DFT results

surface reaction CCH₂OH(ads) + O(ads) → CCHOH(ads) + OH(ads) on Ru(0001)
functional: harmonic transition-state theory on rev-vdW-DF2
remark: this method missed its lab check on barriers
log10 of the forward rate constant in s⁻¹ (200 °C, per site at unit coverages): 0.2
log10 of the forward rate constant in s⁻¹ (300 °C, per site at unit coverages): 2.5
log10 of the forward rate constant in s⁻¹ (400 °C, per site at unit coverages): 4.1
log10 of the backward rate constant in s⁻¹ (300 °C, per site at unit coverages): 4.1